DFT results

Sr₃SSe₂ (space group P3̄m1, No. 164), +1% axial strain along [11̄00] at fixed cross-section / LMBJ / calculated Eg 3.2 eV
KAgF₆ (space group R3̄m, No. 166), at p = 6 GPa / r²SCAN+D4 (remark: without LO-TO splitting) / ω_max(Γ) 656 cm⁻¹
ScReNi₄ (space group F4̄3m, No. 216) / LDA (VWN) / mean density of states in a window of roughly ±0.2 eV centred on EF 1.620 states/eV per atom / spin polarization near the Fermi level 6.48 % / largest on-site spin moment 0.664 μ_B
Rh₄TiAl₅ (space group P4/mmm, No. 123) / rev-vdW-DF2 / mean density of states in a window of roughly ±0.2 eV centred on EF 0.338 states/eV per atom
CsAlSeS (space group Ama2, No. 40) / PET-OMAD-S (machine-learned potential) / vt (polycrystal) 1.442 km s⁻¹ / Debye temperature ΘD from the average sound velocity 146.8 K
NaLaTi₂O₆ (space group C2/m, No. 12) / DFT-PBEsol / direction-averaged optical dielectric constant 3.737 / n_avg (long-wavelength limit, mean over directions) 1.933
AgCu₂GaS₄ (space group I4̄2m, No. 121) / DFT-r2SCAN / mean density of states in a window of roughly ±0.2 eV centred on EF 0.696 states/eV per atom
ordered In₀.₅Ga₀.₅N (space group R3̄m, No. 166), at p = 3 GPa / DFT-r2SCAN / mean κ_lat (T = 300 K) 7.961 W/(m K) / lattice contribution to the thermal conductivity normal to the c axis at 300 K 7.378 W/(m K) / c-axis component of the lattice thermal conductivity tensor at 300 K 9.129 W/(m K) / average lattice thermal conductivity of the isotopically pure crystal at 300 K 7.982 W/(m K)